Crystal, Space group, System, Method, E_surf [J/m²]
Ti3SiN, "Cmcm, no. 63", "(010) surface, top layer Si, then 2 Ti", r²SCAN, 2.57
La3Y2Mg3, "Immm, no. 71", "(013) surface, top layer a half-occupied layer of Mg, then Mg and Y", r²SCAN, 0.90